Simulation summary

According to r²SCAN with HSE06 band edges, lanthanum on the strontium site in cubic TiSr6O8 [Fm-3m] (remark: further charges may be stable; Its formation energy is below zero at every Fermi level, so either the crystal takes up this defect in bulk, or a competing phase that would limit it isn't listed) has an emission width at 300 K (hole capture at charge 0) of 0.66 eV.

At the r²SCAN with HSE06 band edges level, vanadium on the calcium site in olivine-type Ca2SiS4 (4c lattice site at (0.23, 0.25, 0.48) in reduced coordinates) shows an emission width at 300 K (electron capture at charge +1) of 0.39 eV.

At the r²SCAN with HSE06 band edges level, zirconium on the yttrium site in scheelite-type VYO4 (remark: further charges may be stable) shows an emission width at 300 K (hole capture at charge 0) of 0.64 eV.

At the r²SCAN with HSE06 band edges level, antisite potassium on the lithium sublattice in cubic GaLiK2F6 [Fm-3m] (remark: further charges may be stable) shows an emission width at 300 K (electron capture at charge +1) of 1.05 eV.

According to r²SCAN with HSE06 band edges, cobalt on the carbon site in 3C-SiC (remark: further charges may be stable) has an emission width at 300 K (electron capture at charge +2) of 0.41 eV.

According to r²SCAN+rVV10 with HSE06 band edges, antisite zinc on the erbium sublattice in orthorhombic ZnErCsSe3 [Cmcm] has an emission width at 300 K (electron capture at charge 0) of 0.47 eV.

At the r²SCAN with HSE06 band edges level, Sr on Ga's site in Sr3Ga4O9 [P-1] (site 2i at 0.25 0.75 0.44) shows an emission width at 300 K (electron capture at charge 0) of 0.67 eV.

According to r²SCAN with HSE06 band edges, carbon on the nitrogen site in tetragonal Mg3SrSiN4 [I41/a] (at (0.05, 0.08, 0.2), Wyckoff 16f) has an emission width at 300 K (electron capture at charge 0) of 0.58 eV.